Simulation summary

Within r2SCAN-L, K<sub>4</sub>HClBr<sub>2</sub> (P2/m, No. 10) is found to have a volume of 31 Å³ per atom. zinc tin hafnium oxide (Zn<sub>2</sub>SnHfO<sub>6</sub>) (R3, No. 146) was studied in HSE06@PBE, where its computed smallest direct gap equals 4.570 eV.